Calculated properties

Compound  System  Method  Remark  Zn 1s BE shift (initial state only) vs. mean Zn BE of the defect-free film [eV]  Zn 1s binding energy shift in the initial-state approximation, relative to the same atom without the defect [eV]
amorphous InGaZnO4 of low density (5.53 g/cm³)  Zn atom (bonded to 4 O; 3.09 Å from the defect) at interstitial H (charge -1; as H on metal; nearest metals Ga at 1.6 Å, Zn at 2.0 Å, Ga at 2.6 Å, Zn at 3.1 Å and In at 3.2 Å)  r²SCAN  not checked against measurements; a learned potential made the glass; usually not the lowest form at this charge; without the cell's charged background, about 0.2 eV higher per unit of positive charge; with the core hole its sign may differ  -0.01  -0.01